## CaCrO2 in P4/mmm
r2SCAN+U results
V/N: 12.1 A^3/atom

## rhombohedral MnZrCl6 in R3, No. 146
r2SCAN+U results
formation energy from the elements: -1.93 eV atom⁻¹